compound	theory	remark	result
CaF2(110) on a KF(100) substrate	r²SCAN+rVV10	-	work of separation per unit area 0.772 J/m²; minimum atom–atom distance between film and substrate 2.36 Å; interface dipole 1.43 eV
I-42d AgInS2(101) on R-3m TlBiS2(0001)	r²SCAN+rVV10	-	work of separation per unit area 0.253 J/m²; minimum atom–atom distance between film and substrate 2.91 Å; interface dipole 0.331 eV
BaCl2(001) on a SrCaGe(001) substrate, lattice match 2	r²SCAN+rVV10	-	work of separation per unit area 0.956 J/m²; minimum atom–atom distance between film and substrate 2.73 Å; interface dipole -0.0900 eV
LiBr(100) on a CsBr(100) substrate	r²SCAN+rVV10	-	work of separation per unit area 0.109 J/m²; minimum atom–atom distance between film and substrate 3.75 Å; interface dipole 0.113 eV
P63/mmc Mg(0001) on Pm-3m YMg(100), fit 4	r²SCAN+rVV10	-	work of separation per unit area 1.61 J/m²; minimum atom–atom distance between film and substrate 3.13 Å; Φ(Mg) − Φ(YMg) 0.840 eV
TiCoSb(110) on an YPtSb(110) substrate	r²SCAN+rVV10	-	work of separation per unit area 1.97 J/m²; minimum atom–atom distance between film and substrate 2.67 Å; interface dipole 0.395 eV
hexagonal BN(0001) on a Cu2O(110) substrate	r²SCAN+rVV10	-	work of separation per unit area 0.654 J/m²; minimum atom–atom distance between film and substrate 2.05 Å; interface dipole -1.23 eV
MgO(100) on a La2O2Se(0001) substrate	r²SCAN+rVV10	-	work of separation per unit area 0.633 J/m²; minimum atom–atom distance between film and substrate 2.19 Å; interface dipole 0.0630 eV
Zr3Al3C5(0001) on a BaSnO3(100) substrate, lattice match 2	r²SCAN+rVV10	this method failed a lab check: work of separation	work of separation per unit area 3.31 J/m²
SrF2(110) on a Cu2O(110) substrate, lattice match 2	r²SCAN+rVV10	-	work of separation per unit area 0.886 J/m²; minimum atom–atom distance between film and substrate 1.88 Å; interface dipole -1.31 eV
TaC(100) on a CoSi2(111) substrate, lattice match 3	r²SCAN+rVV10	-	work of separation per unit area 2.51 J/m²; minimum atom–atom distance between film and substrate 1.93 Å; Φ(TaC) − Φ(CoSi2) -1.45 eV
Fm-3m PrH2(110) on P63mc GaN(11-20)	r²SCAN+rVV10	this method failed a lab check: work of separation	work of separation per unit area 1.68 J/m²
TiN(100) on a NaF(100) substrate, lattice match 2	r²SCAN+rVV10	this method failed a lab check: work of separation	work of separation per unit area 0.345 J/m²
HfS2(0001) on a rhombohedral Al2O3(0001) substrate	r²SCAN+rVV10	-	work of separation per unit area 0.442 J/m²; minimum atom–atom distance between film and substrate 2.63 Å; interface dipole -0.290 eV
LuMg(100) on a Hf(10-10) substrate	r²SCAN+rVV10	-	work of separation per unit area 2.84 J/m²; minimum atom–atom distance between film and substrate 2.91 Å; Φ(LuMg) − Φ(Hf) -0.766 eV
MgNb2O6(100) on a Ta3N5(001) substrate, lattice match 2	r²SCAN+rVV10	-	work of separation per unit area 1.86 J/m²; minimum atom–atom distance between film and substrate 2.03 Å; interface dipole -1.19 eV
LiF(100) on an InGaAs2(112) [zincblende (110)] substrate	r²SCAN+rVV10	-	work of separation per unit area 0.188 J/m²; minimum atom–atom distance between film and substrate 2.48 Å; interface dipole -1.10 eV
ScN(100) on a polar orthorhombic ZrO2(100) substrate	r²SCAN+rVV10	-	work of separation per unit area 1.86 J/m²; minimum atom–atom distance between film and substrate 2.02 Å; interface dipole -1.68 eV
bilayer Mg2Al2Se5	r²SCAN+rVV10	this method failed a lab check: work of separation	separation energy per unit area 0.240 J/m²
Ir(111) on a CdO(100) substrate	r²SCAN+rVV10	this method failed a lab check: work of separation	work of separation per unit area 1.79 J/m²
F-43m AlP(110) on P-4m2 Si3Ge(112) [diamond structure (110)]	r²SCAN+rVV10	-	work of separation per unit area 2.64 J/m²; minimum atom–atom distance between film and substrate 2.29 Å; interface dipole -0.353 eV
NaCl(100) on a ZnCl2(010) substrate	r²SCAN+rVV10	-	work of separation per unit area 0.271 J/m²; minimum atom–atom distance between film and substrate 2.30 Å; interface dipole -1.33 eV
Ir(100) on a VIr3(100) substrate, lattice match 3	r²SCAN+rVV10	-	work of separation per unit area 8.17 J/m²; minimum atom–atom distance between film and substrate 2.65 Å; Φ(Ir) − Φ(VIr3) 0.445 eV
KI(100) on a Sr4As2O(001) substrate	r²SCAN+rVV10	-	work of separation per unit area 0.599 J/m²; minimum atom–atom distance between film and substrate 3.31 Å; interface dipole 0.0917 eV
NaMgF3(010) on a BaCO3(101) substrate, lattice match 2	r²SCAN+rVV10	-	work of separation per unit area 0.773 J/m²; minimum atom–atom distance between film and substrate 2.09 Å; interface dipole 1.20 eV
Ni3C(01-12) on a tetragonal GeO2(100) substrate	r²SCAN+rVV10	this method failed a lab check: work of separation	work of separation per unit area 1.61 J/m²
IrO2(100) on a tetragonal GeO2(110) substrate, lattice match 3	r²SCAN+rVV10	this method failed a lab check: work of separation	work of separation per unit area 0.517 J/m²
CdTe(100) on a CaO(100) substrate	r²SCAN+rVV10	-	work of separation per unit area 0.578 J/m²; minimum atom–atom distance between film and substrate 2.26 Å; interface dipole 1.68 eV
LiCl(100) on a Rb2PtS2(001) substrate	r²SCAN+rVV10	-	work of separation per unit area 0.254 J/m²; minimum atom–atom distance between film and substrate 2.91 Å; interface dipole 2.36 eV
InP(100) on a CaMg2N2(0001) substrate	r²SCAN+rVV10	-	work of separation per unit area 1.03 J/m²; minimum atom–atom distance between film and substrate 2.19 Å; interface dipole 1.68 eV
SrGeO3(10-1) on a GeS(100) substrate	r²SCAN+rVV10	-	work of separation per unit area 0.337 J/m²; minimum atom–atom distance between film and substrate 2.06 Å; interface dipole -0.751 eV
P-3m1 MgI2(0001) on Imma Zn2SnO4(101) [spinel (111)]	r²SCAN+rVV10	-	work of separation per unit area 0.472 J/m²; minimum atom–atom distance between film and substrate 2.57 Å; interface dipole -0.602 eV